Formula; Space group; Theory; Result
CHf4N; I-4m2; PBEsol; "unit-cell parameter a 4.474 angstrom; cell parameter along the c axis 9.386 angstrom; volumetric mass density 13.08 g/cm3; mean nearest-neighbour (NN) spacing 2.218 angstrom; min. C–1NN distance 2.224 angstrom; longest C–X distance (X = first-shell neighbor) 2.241 angstrom"
La2AlRuO6; P4/mmm; PET-MAD-S 1.6 (machine-learned potential); atomic volume 11.6 Å³/atom